First-principles data

| compound | symmetry | case | theory | remark | E<sub>f</sub> [eV] |
|---|---|---|---|---|---|
| Au<sub>4</sub>Ca<sub>3</sub>Ge<sub>2</sub> | C2/m | neutral V<sub>Ge</sub>, 36-atom cell, from the pure elements | r²SCAN | - | 1.13 |
| AgIn<sub>4</sub>Mg<sub>5</sub> | P4/mmm | neutral Mg<sub>Ag</sub>, 40-atom cell, from the pure elements | GGA-PBEsol | - | 0.71 |
| O<sub>6</sub>PbSrTe | P312 | neutral H<sub>i</sub>, 27-atom cell, from the pure elements | SevenNet-0 (machine-learned potential) | - | -0.96 |
| AlIr<sub>2</sub>Mo<sub>12</sub>Pt | Pmm2 | neutral Ir<sub>Mo</sub> (next to 3 Ir, 10 Mo and 1 Pt), 32-atom cell, from the pure elements | HSE | doubtful: it includes the strain energy of another functional's geometry | -0.30 |
| AlAs<sub>2</sub>Ga<sub>5</sub>N<sub>4</sub> | Cm | neutral V<sub>As</sub> (next to 2 Al and 2 Ga), 36-atom cell, from the pure elements | TM | doubtful: it includes the strain energy of another functional's geometry | 0.33 |
| Co<sub>8</sub>NbTa<sub>2</sub>W | P3m1 | neutral W<sub>Ta</sub> (next to 12 Co, 3 Ta and 1 W), 36-atom cell, from the pure elements | r²SCAN | - | 0.45 |
| In3AlP3Sb | Pm | neutral Al-on-In antisite (next to 4 P), 32-atom cell, from the pure elements | GGA-PBEsol | - | -0.31 |
| Al<sub>4</sub>Ga<sub>2</sub>N<sub>5</sub>P | P3m1 | neutral V<sub>Al</sub> (site 3 of 4), 36-atom cell, from the pure elements | GGA-PBEsol | - | 6.67 |
| Cu<sub>3</sub>GaGe<sub>4</sub>Y<sub>2</sub> | P-4m2 | neutral Ge<sub>Cu</sub> (4-fold site), 30-atom cell, from the pure elements | r²SCAN | - | 2.23 |
| Ca4MgSe5 | R-3m | neutral Se vacancy (site 3 of 3), 40-atom cell, from the pure elements | r²SCAN | - | 4.88 |
| Ga<sub>3</sub>PdSr<sub>3</sub> | P-1 | neutral V<sub>Pd</sub>, 28-atom cell, from the pure elements | r²SCAN+SOC | doubtful: it includes the strain energy of another functional's geometry | 2.05 |
| CaIn2Bi | P4/mmm | neutral Ca vacancy, 32-atom cell, from the pure elements | GGA-PBEsol | doubtful | 2.09 |
| CoO<sub>2</sub>Se<sub>2</sub>Sr<sub>2</sub>Zn | Cm | neutral V<sub>Se</sub> (next to 3 Co), 32-atom cell, from the pure elements | GGA-PBEsol | doubtful: the cell, or its vacuum, may be too small for this result | 2.80 |
| CaMg<sub>5</sub>P<sub>4</sub> | P-3m1 | neutral V<sub>Mg</sub> (site 1 of 3), 40-atom cell, from the pure elements | DFT-LDA | - | 3.48 |
| Hf<sub>4</sub>SSe<sub>9</sub>Zr | P3m1 | neutral H<sub>i</sub>, 45-atom cell, from the pure elements | GGA-PBEsol | doubtful: it includes the strain energy of another functional's geometry | 1.02 |
| Cd<sub>4</sub>S<sub>6</sub>SeZn<sub>3</sub> | R3m | neutral V<sub>S</sub> (site 6 of 6), 42-atom cell, from the pure elements | GGA-PBEsol | - | 2.58 |
| Br<sub>4</sub>FrNbO | C2 | neutral V<sub>Fr</sub>, 35-atom cell, from the pure elements | HSE | doubtful: it includes the strain energy of another functional's geometry | 4.39 |
| AlCo<sub>5</sub>MoTa | Amm2 | neutral V<sub>Co</sub> (site 3 of 3), 32-atom cell, from the pure elements | GGA-PBEsol | - | 1.22 |
| CaCu<sub>2</sub>Mg<sub>2</sub> | C2/m | neutral Mg<sub>Cu</sub>, 45-atom cell, from the pure elements | r²SCAN | - | 0.76 |
| Pd5Si | Cmcm | neutral Pd vacancy (next to 2 Si), 36-atom cell, Pd-rich | MACE-MPA-0 (machine-learned potential) | - | 1.43 |
| Ge<sub>3</sub>Si<sub>7</sub>Sn<sub>4</sub> | P1 | neutral Sn<sub>Ge</sub> (next to 4 Sn), 28-atom cell, from the pure elements | r²SCAN | - | 0.39 |
| Ge8S3Te5 | Cm | neutral Te vacancy (site 3 of 3), 32-atom cell, from the pure elements | r²SCAN | doubtful: it includes the strain energy of another functional's geometry | 1.82 |
| C<sub>2</sub>InNb<sub>4</sub>Ni | P-6m2 | neutral In<sub>Nb</sub> (site 2 of 2), 32-atom cell, from the pure elements | GGA-PBEsol | - | 2.44 |
| AuP<sub>5</sub>Sr<sub>8</sub> | I-4 | neutral V<sub>P</sub> (site 1 of 2), 28-atom cell, from the pure elements | GGA-PBEsol | - | 2.95 |